When CaPtZn11 [C2/m] is calculated with DFT-r2SCAN, the worst-axis resistivity scaling figure of merit ρ0 × λ is 16.5 ×10⁻¹⁶ Ω m². When CaAg6Al4 [P-6m2, #187] is calculated with DFT-r2SCAN, the worst-axis resistivity scaling figure of merit ρ0 × λ is 15.6 ×10⁻¹⁶ Ω m². We ran DFT-r2SCAN on Ni5GaS [P4/mmm, #123] and found that its worst-axis resistivity scaling figure of merit ρ0 × λ is 19.2 ×10⁻¹⁶ Ω m². We ran DFT-r2SCAN on CaAgZnSn2 [I-4m2, #119] and found that its worst-axis resistivity scaling figure of merit ρ0 × λ is 31.2 ×10⁻¹⁶ Ω m². We ran DFT-r2SCAN on La4Mg7Si6 [C2/m, #12] and found that its worst-axis resistivity scaling figure of merit ρ0 × λ is 75.4 ×10⁻¹⁶ Ω m² and its transport spin polarization is -4 %. We ran DFT-r2SCAN on Ni3IrZn4 [Pmmm, #47] and found that its worst-axis resistivity scaling figure of merit ρ0 × λ is 19.1 ×10⁻¹⁶ Ω m². We ran r2SCAN+U on Mn2FeO4 [C2/m] and found that its worst-axis resistivity scaling figure of merit ρ0 × λ is 229 ×10⁻¹⁶ Ω m² and its transport spin polarization is 100 %. When Sc4Ni2PtAu [R-3m, #166] is calculated with DFT-r2SCAN, the worst-axis resistivity scaling figure of merit ρ0 × λ is 12.2 ×10⁻¹⁶ Ω m². We ran DFT-r2SCAN on Ca2Ag3Au [Cm, #8] and found that its worst-axis resistivity scaling figure of merit ρ0 × λ is 22.0 ×10⁻¹⁶ Ω m². When Ba2Au3Ge5 [Ibam, #72] is calculated with DFT-r2SCAN, the worst-axis resistivity scaling figure of merit ρ0 × λ is 51.4 ×10⁻¹⁶ Ω m². When Ca2MgZn3Al4 [P-4m2, #115] is calculated with DFT-r2SCAN, the worst-axis resistivity scaling figure of merit ρ0 × λ is 28.8 ×10⁻¹⁶ Ω m². We ran DFT-r2SCAN on Lu2Mo2C3 [C2/m, #12] and found that its worst-axis resistivity scaling figure of merit ρ0 × λ is 48.7 ×10⁻¹⁶ Ω m².